Calculated properties

We ran r2SCAN on tetragonal SrCuGe3 [I4mm, No. 107] (remark: without LO-TO splitting) and found that its highest optical phonon frequency at Γ is 219 cm-1.
When orthorhombic OsOCl2 [Immm, No. 71] is calculated with vdW-DF-cx (remark: without LO-TO splitting), the highest optical phonon frequency at Γ is 885 cm-1.
When Mg3ZnS3Te [Pm] is calculated with PBEsol, the average electron effective mass is 0.22 m_e.
We ran HSE12s on Hf4Cr [I4/m] (on the lattice of Hf4W) and found that its average DOS within approximately ±0.2 eV of the Fermi level is 0.734 states/eV per atom.
We ran PET-OMat-S (machine-learned potential) on tetragonal CaTl2SiSe4 [I-42m, No. 121] (remark: without LO-TO splitting) and found that its highest optical phonon frequency at Γ is 382 cm-1.
When tetragonal Sc3InAlN5 [I4mm, No. 107] is calculated with HSE06, the cell volume per atom is 11.1 Å³ per atom.
When monoclinic HfZr2Zn3Al6 [C2/m, No. 12] is calculated with HSE03+SOC, the cell volume per atom is 16.8 Å³ per atom.
We ran HISS+SOC on rhombohedral In3Ga3Al2P8 [R3m, No. 160] and found that its theoretical direct gap Eg,dir is 2.090 eV.
When tetragonal BaPtGe3 [I4mm, No. 107] is calculated with r2SCAN, the bulk resistivity × MFP, c direction is 22.26 10⁻¹⁶ Ω m².
We ran r2SCAN on tetragonal MnFe2Co3 [P4/mmm, No. 123] (+2.4% isotropic strain within the (110) plane) and found that its cell volume per atom is 11.9 Å³ per atom.
We ran r²SCAN+D3(BJ)-ATM on monoclinic Na2ThBr5Cl [Cm, No. 8] and found that its highest Γ-point phonon frequency of the simulation cell is 254.4 cm-1 and its Na2ThBr6–Na2ThCl6 mixing energy (P-31m endmembers as reference) is 1.007 meV/atom.
We ran HSE06 on rhombohedral YZn2Al [R-3m, No. 166] (cell parameters taken from YPd2Al) and found that its average DOS within approximately ±0.2 eV of the Fermi level is 0.370 states/eV per atom and its ⟨vF⟩ is 7.222 10⁵ m/s.
When monoclinic Cu2CdSiSSe3 [Cm, No. 8] (+1.6% axial strain in the [100] direction) is calculated with PET-MAD-S 1.6+D3(BJ) (machine-learned potential), the softest optical mode frequency at q = 0 (negative if unstable) is 43.45 cm-1.
We ran optPBE-vdW on HfZr2Ti3Nb3Pd3 [Cmm2] and found that its cell volume per atom is 18.1 Å³ per atom.
We ran DD-r²SCANH on zircon-type LuVO4 [I41/amd] (+2.4% uniaxial strain along [001]) and found that its theoretical E_gap is 5.37 eV. When unstrained LuVO4 (I41/amd) is measured, the band gap is 3.8 eV (single crystal).
When CaYS2 [P4/mmm] is calculated with LDA, the formation energy per atom is -2.32 eV atom⁻¹.
We ran BLYP+U on AlVO4 [F-43m] (+1% biaxial strain in the (001) plane) and found that its softest optical mode frequency at q = 0 (negative if unstable) is 47.51 cm-1.
We ran r2SCAN on Pb4SnTe5 [R-3m] and found that its cell length a is 4.597 Å, its unit-cell edge length c is 56.34 Å, its density ρ is 7.660 g/cm³ and its average distance from each atom to its closest neighbor is 3.244 Å.
We ran TASK on orthorhombic Cs2TiSe3 [Cmcm, No. 63] (remark: doubtful) and found that its average electron effective mass is 1.06 m_e.
We ran optPBE-vdW on monoclinic Ag2HgGeS3Te [Cm, No. 8] and found that its cell volume per atom is 26.1 Å³ per atom.
We ran SevenNet-0 (machine-learned potential) on trigonal CsSnO6I [P312, No. 149] and found that its formation energy per atom is -1.14 eV atom⁻¹.
We ran PBEsol on Cu2Ni4Sn3Sb3 [R32] and found that its longitudinal sound speed in the polycrystalline material is 4.709 km/s, its S-wave velocity of the polycrystalline material is 2.544 km/s and its elastic Debye temperature θD is 327.3 K.
We ran PBE0 on triclinic manganese(II) orthovanadate (Mn3V2O8) [P-1, No. 2] and found that its theoretical E_gap is 2.76 eV.
We ran r2SCAN on monoclinic Y6C3Se2S [C2/m, No. 12] (+1.5% isotropic strain within the (001) plane) and found that its theoretical E_gap is 0.20 eV.
When monoclinic InGaAlN3 [Cm, No. 8] is calculated with PBEsol (remark: doubtful), the mh* (harmonic average over directions) is 0.390 m_e.
When BSe [P63/mmc] is calculated with rev-vdW-DF2, the average DOS within approximately ±0.2 eV of the Fermi level is 0.194 states/eV per atom, the ⟨vF⟩ is 10.46 10⁵ m/s and the ΔE relative to R-3m is 1160 meV/atom.
We ran PBEsol on cubic HfRu3B [Pm-3m, No. 221] and found that its average DOS within approximately ±0.2 eV of the Fermi level is 0.572 states/eV per atom.
When cubic Al3Y [Pm-3m, No. 221] (cell parameters taken from Mg3Y) is calculated with WC (remark: doubtful), the ⟨vF⟩ is 5.442 10⁵ m/s.
We ran LDA on triclinic ScBrCl2 [P1, No. 1] (remark: doubtful: it includes the strain energy of another functional's geometry) and found that its ScBr3–ScCl3 mixing energy (R-3 endmembers as reference) is 2.734 meV/atom.
When monoclinic Sc3BiSe4Te2 [Cm, No. 8] is calculated with HSE06, the average electron effective mass is 0.64 m_e.
When trigonal Mg2Cd4S3Se3 [P3m1, No. 156] (under an applied pressure of 4.5 GPa) is calculated with r2SCAN, the cell volume per atom is 24.4 Å³ per atom.
When tetragonal Mg2Y6Ga3Si [I4mm, No. 107] (-2.4% isotropic strain within the (001) plane) is calculated with PBEsol, the average DOS within approximately ±0.4 eV of the Fermi level is 0.674 states/eV per atom, the strain energy Es is 4.736 meV/atom and the mean in-plane normal stress in the tension-positive convention is -1.191 GPa.